Simulation summary

Y2Sc2InN5 (C2/m) was studied in GGA-PBE, where its lowest q = 0 optical phonon frequency ν_opt (minus sign if imaginary) equals 112.0 cm⁻¹.
Within GGA-PBEsol, NaCl-type lutetium monobismuthide is found to have a formation enthalpy of -0.76 eV per atom.
A N-for-O substitution in cubic perovskite MoBaO₃ (4.17% N substitution) was studied in r²SCAN, where its DOS within ~0.4 eV of EF equals 0.361 states/eV per atom.
the (100) GaIn₂As₃ surface (Imm2) (8.4 Å slab) was studied in GGA-PBEsol, where its valence band maximum below the vacuum level equals 4.93 eV.
Within LDA, a two-dimensional (2D) nanosheet of GaInSe₂ (P6₃mc) (3-layer-thick film) (remark: doubtful) is found to have a valence band maximum below the vacuum level of 5.17 eV.
zirconium(III) nitride (P6₃/mmc) was studied in WC, where its DOS within ~0.2 eV of EF equals 0.370 states/eV per atom and its average Fermi velocity equals 4.643 10⁵ m/s.
the (110) GaAlInAs₃ surface (C222₁) (5.5 Å slab) was studied in GGA-PBEsol, where its valence band maximum below the vacuum level equals 4.23 eV.
A neutral In-on-Y antisite defect in InSc₃Y₂N₆ (C2/m) (periodic cell with 24 atoms) was studied in GGA-PBEsol, where its computed largest spacing between adjacent energy levels near the Fermi level equals 0.896 eV and its computed HOMO-LUMO gap equals 0.896 eV.
Within r²SCAN, AuInTe2 (R3m) is found to have a unit cell dimension a of 4.585 Å and a c-axis length of 22.42 Å.
Within GGA-PBEsol, the (100) surface of PtNiAl2 (I4/mmm) (10.4 Å film) is found to have a surface formation energy of 1.52 J/m^2.
A neutral Mg-on-Ga antisite defect in Ga₃Mg (P6₃/mmc) (periodic cell with 24 atoms) was studied in BLYP (remark: doubtful), where its DOS within ~0.4 eV of EF equals 0.404 states/eV per atom.
the (010) Ni₂GeSi surface (P2₁/m) (6.7 Å slab) was studied in GGA-PBEsol, where its avg. NN distance rNN equals 2.264 Å, its film thickness (nucleus to nucleus) equals 5.220 Å and its minimum nearest-neighbour distance equals 2.231 Å.